transition state of the gas-phase ligand exchange Ru(acac)2(CO)2 + Al(CH3)2Cl → Ru(acac)Cl(CO)2 + Al(acac)(CH3)2, singlet path, step 1 of 2; acac: acetylacetonate / ωB97X-V / imaginary frequency magnitude 83 cm-1 / total Hirshfeld charge of the reactant 1 fragment 0.30 e